Calculated properties

ωB97M-V//ωB97X-D3(BJ) predicts that the gas-phase EI fragmentation pathway CHClBr₂ + e⁻ → CClBr₂ + H⁺ + 2e⁻ has a thermochemical threshold energy at 0 K of 17.42 eV. CCSD(T)//ωB97X-D3(BJ) predicts that the gas-phase dissociative ionization e⁻ + NSi2H6 → SiH3N + SiH3⁺ + 2 e⁻ (parent molecule: disilylaminyl radical) (remark: not checked against measurements) has a thermochemical threshold energy at 0 K of 12.11 eV. ωB97M-V//ωB97X-D3(BJ) gives the gas-phase dissociative electron attachment e⁻ + Mo(NtBu)(NH2)2 → Mo(NH2)2⁻ + NtBu (remark: not checked against measurements; a ground state's spin is unsure) a thermochemical threshold energy at 0 K of 3.91 eV. CCSD(T)//ωB97X-D3(BJ) gives the electron-attachment-induced fragmentation of vapor-phase CrOF₂ into CrF₂⁻ and neutral O (remark: not checked against measurements; some of this molecule's thresholds have a large triples correction) a thermochemical threshold energy at 0 K of 3.58 eV. r²SCAN-D4//ωB97X-D3(BJ) predicts that the gas-phase ion-pair formation e⁻ + AsH(OMe) → AsH⁻ + OCH3⁺ (rearranged) + e⁻ (remark: not checked against measurements) has a thermochemical threshold energy at 0 K of 9.04 eV. r²SCAN-D4//ωB97X-D3(BJ) predicts that the gas-phase ion-pair formation e⁻ + Mo(O)EtCl → MoOCl⁻ + C2H5⁺ + e⁻ (remark: not checked against measurements; a ground state's spin is unsure) has a thermochemical threshold energy at 0 K of 9.43 eV. B2GP-PLYP-D3(BJ)//ωB97X-D3(BJ) predicts that the gas-phase ion-pair formation e⁻ + TeMeBr → TeMe⁺ + Br⁻ + e⁻ (remark: not checked against measurements) has a thermochemical threshold energy at 0 K of 7.19 eV. ωB97M-V//ωB97X-D3(BJ) predicts that the gas-phase electron-impact dissociative ionization e + SbHCl₂ → SbHCl⁺ + Cl + 2e (remark: not checked against measurements) has a thermochemical threshold energy at 0 K of 11.74 eV. B2GP-PLYP-D3(BJ)//ωB97X-D3(BJ) predicts that the gas-phase dissociative ionization e⁻ + CH2NHMe → NHMe⁺ (rearranged) + CH2 + 2 e⁻ (parent molecule: methylaminomethyl radical) (remark: not checked against measurements) has a thermochemical threshold energy at 0 K of 10.15 eV. CCSD(T)//ωB97X-D3(BJ) gives the gas-phase ion-pair formation e⁻ + CF3OCHF2 → CHF2OCF2⁺ + F⁻ + e⁻ (parent molecule: difluoromethyl trifluoromethyl ether) (remark: not checked against measurements) a thermochemical threshold energy at 0 K of 9.92 eV. PBE0-D3(BJ)//ωB97X-D3(BJ) gives the gas-phase dissociative electron attachment e⁻ + MoEt → Mo + C2H5⁻ (remark: not checked against measurements) a thermochemical threshold energy at 0 K of 2.21 eV. ωB97M-V//ωB97X-D3(BJ) predicts that the electron-attachment-induced fragmentation of vapor-phase WF₂Cl₄ into WF₂Cl₃⁻ and neutral Cl (remark: not checked against measurements; far from the other functionals) has a thermochemical threshold energy at 0 K of -1.01 eV. B2GP-PLYP-D3(BJ)//ωB97X-D3(BJ) predicts that the gas-phase dissociative ionization e⁻ + iPrOH → CH3CH(CH2)OH⁺ (rearranged) + H + 2 e⁻ (parent molecule: isopropanol) (remark: this method's mean absolute error is over its lab check's limit) has a thermochemical threshold energy at 0 K of 9.99 eV. CCSD(T)//ωB97X-D3(BJ) gives the gas-phase dissociative ionization e⁻ + CClBr2I → CClBrI + Br⁺ + 2 e⁻ a thermochemical threshold energy at 0 K of 13.90 eV. PBE0-D3(BJ)//ωB97X-D3(BJ) predicts that the gas-phase dissociative ionization e⁻ + Sn(NMe2)3 → Sn(NMe2)2⁺ + NMe2 + 2 e⁻ (remark: not checked against measurements) has a thermochemical threshold energy at 0 K of 7.77 eV. CCSD(T)//ωB97X-D3(BJ) predicts that the gas-phase dissociative ionization e⁻ + Ru(OMe) → Ru + OCH3⁺ (rearranged) + 2 e⁻ (remark: not checked against measurements; an atom's spin-orbit lowering may be too small) has a thermochemical threshold energy at 0 K of 9.94 eV.